Simulation summary

revPBE run on cubic rhenium ditelluride (ReTe2) in Pa-3 (remark: doubtful: it includes the strain energy of another functional's geometry) finished: E − E_2H = 72.08 meV atom⁻¹
DFT (r2SCAN) run on cubic tungsten ditelluride (WTe2) in Pa-3 (remark: doubtful: it includes the strain energy of another functional's geometry) finished: E − E_2H = 505.5 meV atom⁻¹
rev-vdW-DF2 run on TaSe2 in R-3m (remark: doubtful: it includes the strain energy of another functional's geometry) finished: E − E_2H = 20.21 meV atom⁻¹